With rVV10, we obtain for HfSe$_3$ (space group P2$_1$/m) (+0.75% strain applied along the [010] axis) an energy relative to the unstrained cell of 0.465 meV/atom and a uniaxial stress, positive in tension of 0.841 GPa.